| compound | space group | system | theory | result |
|---|---|---|---|---|
| NaMnP | P4/nmm, No. 129 | double counting: following, kelvin: 600 | PBEsol+DMFT at 600 K, paramagnetic | DMFT band gap in the paramagnetic phase 0.9 eV; largest screened local moment along one axis from paramagnetic DMFT 4.4 μB; maximum DMFT instantaneous local moment √⟨m_z²⟩ 4.48 μB |
| Ba3BeMn2O6 | C2 | - | hybrid DFT (HSE06) | calculated Eg (direct) 3.05 eV |
| CuFe2F6 | P-1, No. 2 | - | r²SCAN+U | magnetic moment 0.0 μ_B/atom |
| CsBi2F7 | C2/c, No. 15 | - | DFT (PBE) | magnetic moment 0.0 μ_B/atom |